Simulation summary

formula & symmetry & case & expt. & method & remark & electron work function [eV] \\
\hline
BaAsF (001) surface & Cmcm & 8.7 Å thick & - & DFT-HSE06 & doubtful: this k-mesh is coarse for a metal & 3.0 \\
NbRhAl$_{2}$ & - & (110) thin film, thickness: approx. 8 Å, indexing: ordered cell, substitution: Cu for outermost Al & - & DFT-PBEsol & - & 4.5 \\
Y2Au2Bi & P4/mbm & (100) surface, 11.8 Å film & - & DFT-r2SCAN & - & 3.6 \\
Y$_{5}$RhPd$_{4}$ (101) surface & P4/mmm & 6.8 Å thick & - & r2SCAN+rVV10 & - & 3.7 \\
SnGeTe$_{3}$ & P$\bar{3}$1m & two-dimensional (2D) nanosheet, 3-layer slab & - & rVV10 & - & 5.1 \\
RuPt8 & I4/mmm & (110) surface, 11.7 Å film & - & HISS & - & 5.8 \\
Ni$_{2}$CuAl (100) surface & I$\bar{4}$m2 & 3.6 Å thick & - & optB88-vdW & doubtful & 4.5 \\
ScRuCoP$_{2}$ (100) surface & I$\bar{4}$m2 & 3.8 Å thick & - & DFT-HSE06 & - & 4.2 \\
Ni5Cu & P4/mmm & (101) surface, 9.6 Å film & - & DFT-PBEsol & - & 4.7 \\
CaNiSi$_{3}$ (100) surface & I4mm & 8.1 Å thick & - & BLYP & - & 3.7 \\
Ba2LuWO6 & Fm-3m & (110) surface, 8.8 Å film & - & DFT-HSE06 & - & 3.3 \\
Te (001) surface & Pm$\bar{3}$m & 9.7 Å thick & Te (phase not stated): work function = 4.95 eV (listed as electronic, not thermal, work function) & DFT (LDA) & doubtful & 4.6 \\
Sc2AgGa2 & P4/mbm & (100) surface, 6.7 Å film & - & optB88-vdW & - & 3.3 \\
La$_{2}$Pt$_{2}$Au (101) surface & P4/mbm & 12.1 Å thick & - & vdW-DF-cx & - & 2.4 \\
Ti$_{2}$NiAu (110) surface & P4mm & 4.5 Å thick & - & DFT-PBEsol & - & 4.3 \\
Y$_{2}$PtAl (110) surface & P4/mmm & 12.5 Å thick & - & DFT (LDA) & - & 3.8 \\